First-principles data

Task: estimate the r²SCAN result for Mo migration by the interstitial mechanism in V2N (space group P-31m).
Answer: Q_Bader(Mo), lowest-energy state -0.89 e, local magnetic moment on Mo in the most stable configuration 0 μB, relaxation volume in the lowest-energy state 19.2 Å3 and d_min(Mo-V) in the lowest-energy configuration 2.10 Å

Q: What does r2SCAN on r2SCAN+rVV10 geometries give for a surface Mo atom (bonded to 10 Mo, and to Ti of the adsorbate; 0.1 Å below the adsorbate-free surface's top heavy atom) beside intact adsorbed TiF4 on uncovered (110) face of molybdenum (adsorbate coverage of 0.89 per nm²)?
A: The ground-state QTAIM charge of Mo is -0.24 e and the final-state Bader charge of Mo, including the core-hole charge is -0.69 e.